1. barium zirconium fluoride (BaZrF6) in #225, (100) slab: r2SCAN surface energy σ 0.24 J/m2